GGA-PBEsol predicts that gallium antimonide in #123 has a density of electronic states g(E) within roughly 0.2 eV on either side of the Fermi level of 0.522 states/eV per atom and an average vF of 9.740 10⁵ m/s.

GGA-PBEsol gives Zr4GeO10 in #166 a formation enthalpy of -3.0 eV per atom.